Calculated properties

Q: What does RPBE//rev-vdW-DF2 give for the reaction cyclo[CH(SiI2)CHCHCHCH]* → (Cp)* + SiI2* on Si-terminated C49-TiSi2(021) (axes a < c < b)?
A: The activation barrier relative to the adsorbed reactant is 0.64 eV.

Q: What does r²SCAN+rVV10//rev-vdW-DF2 give for the reaction CH3C(CH2)C(CH3)CH2O* → dmbd* + O* on Ru(10-15) (dmbd: 2,3-dimethylbutadiene) (remark: the same calculation in rev-vdW-DF2 missed its lab check)?
A: The activation barrier relative to the adsorbed reactant is 0.78 eV.

Task: estimate the r²SCAN+rVV10//rev-vdW-DF2 result for the reaction CH2CCH2* → CH2CCH* + H* on Ir(211) (remark: the same calculation in rev-vdW-DF2 missed its lab check).
Answer: activation barrier relative to the adsorbed reactant 0.41 eV and transition-state energy referenced to the vapour-phase reactant -2.94 eV

Q: What does r²SCAN+rVV10//rev-vdW-DF2 give for CH3NCH2_ads → CH2NCH2_ads + H_ads on silicon-terminated tetragonal MoSi2(112) (remark: the same calculation in rev-vdW-DF2 missed its lab check)?
A: The activation barrier relative to the adsorbed reactant is 0.77 eV and the transition-state energy referenced to the vapour-phase reactant is -1.06 eV.

Task: estimate the optB88-vdW//rev-vdW-DF2 result for CH3C(CH2)N* dissociation into CH3CN* and CH2* on Cu(111) (remark: the same calculation in rev-vdW-DF2 missed its lab check).
Answer: activation barrier relative to the adsorbed reactant 1.46 eV

Q: What does optB88-vdW//rev-vdW-DF2 give for CHNH2* dissociation into NH2* and CH* on Co(0001) (remark: the same calculation in rev-vdW-DF2 missed its lab check)?
A: The activation barrier relative to the adsorbed reactant is 0.73 eV.

Q: What does RPBE//rev-vdW-DF2 give for the dissociation of Al(CH3CH(CH2)CH3)Cl* into Al(CH3CH(CH2)CH3)* and Cl* on Al/Sc-terminated Al3Sc(111)?
A: The activation barrier relative to the adsorbed reactant is 0.19 eV.

Task: estimate the optB88-vdW//rev-vdW-DF2 result for the reaction SiF3N(CH3)2* → SiF2N(CH3)2* + F* on Si-terminated NbSi2(10-12) (remark: the same calculation in rev-vdW-DF2 missed its lab check; the saddle has no imaginary mode on a rigid slab; the surface itself rearranges; DFT didn't follow the whole path).
Answer: activation barrier relative to the adsorbed reactant 0.53 eV and transition-state energy referenced to the vapour-phase reactant -0.12 eV